PBEsol ΔSCF on r2SCAN+rVV10 geometries run on pristine RuAl(110), surface Ru atom (bonded to H, 6 Al and 4 Ru, and to C of the adsorbate; level with the adsorbate-free surface's top heavy atom; one of 2 alike) beside intact adsorbed CoCp2, at a coverage of 1.00/nm² (remark: its lab check passed, but had no case like this; partly dissociated, with a bond stretched by over 18%; its calibration, in a metal, may not carry over; at best metastable, as a reacted form is lower) finished: core-level Ru 3d5/2 binding energy (from the Fermi level, calibrated to one measured line) = 278.96 eV
DFT (r2SCAN) run on cubic AlNi in Pm-3m, vacancy-mediated tin diffusion, on the Al sublattice, in a pair with one Al vacancy finished: Bader charge of Sn (in the lowest state) = 0.15 e, magnetic moment of Sn (in the lowest state) = 0.0 μB, relaxation volume (in the lowest state) = 0.1 Å³, shortest Sn-Ni distance (in the lowest state) = 2.51 Å, shortest Sn-Al distance (in the lowest state) = 2.83 Å
r2SCAN+rVV10 run on ruthenium atom replacing molybdenum in a free-standing 2H-MoS2 monolayer (remark: such values missed their lab check) finished: transition level above valence band (0/-1) = 1.83 eV, transition level below conduction band (0/-1) = -0.07 eV, transition level relative to the vacuum level (0/-1) = -4.33 eV
r2SCAN + Boltzmann transport run on CsCl-type RhAl(110) with one surface Rh vacancy per cell, surface area per cell: 100 Å² (remark: this method missed its lab check on pure metals; a wider cell would probably scatter more) finished: diffuseness 1 - p of electron scattering (share of drift momentum lost, 0 if specular) = 0.247, added resistivity times thickness per surface of a thick film (averaged over current directions) = 6.98 μΩ cm nm, added resistivity times thickness per surface of a thick film (current along [001]) = 6.53 μΩ cm nm, added resistivity times thickness per surface of a thick film (current along [1-10]) = 7.52 μΩ cm nm, diffuse-scattering cross-section per defect = 14.5 Å², rise in resistivity times thickness over the clean surface's, scaled to one defect per nm² = 4.10 μΩ cm nm
DFT (r2SCAN) run on 4H-SiC in P63mc, P on Si's site next to interstitial N, 4H polytype, charge 0, on the Si site with 4 C at 1.89 to 1.90 Å finished: Bader charge of Si (mean over 2 atoms 3.2 Å from the defect's centre) = 2.77 e, Bader charge of C (mean over 2 atoms 3.2 Å from the defect's centre) = -2.71 e, Bader charge of Si (one atom 3.5 Å from the defect's centre) = 2.74 e, Bader charge of Si (one atom 3.6 Å from the defect's centre) = 2.73 e, Bader charge of C (mean over 2 atoms 4.5 Å from the defect's centre) = -2.76 e
DFT (r2SCAN) run on amorphous indium gallium zinc oxide with an atomic ratio of In:Ga:Zn = 1:4:1, O atom (bonded to 2 In and 2 Zn at 2.00 to 2.25 Å), quenched sample no. 2, free of defects (remark: such values missed their lab check; a learned potential made the glass) finished: quadrupole coupling C_Q of ¹⁷O = -3.06 MHz, field-gradient asymmetry η = 0.80
CCSD(T)//ωB97X-D3(BJ) run on gas-phase dissociative ionization e⁻ + (SiMeCl2)2 → CH3SiCl2SiCl2 + CH3⁺ + 2 e⁻, parent molecule: 1,1,2,2-tetrachloro-1,2-dimethyldisilane (remark: not checked against measurements) finished: thermochemical threshold energy at 0 K = 13.66 eV
ωB97M-V//ωB97X-D3(BJ) run on gas-phase dissociation AlMe2(SMe)⁻ → AlMe(SMe)⁻ + CH3 (remark: not checked against measurements) finished: dissociation energy at 0 K = 2.16 eV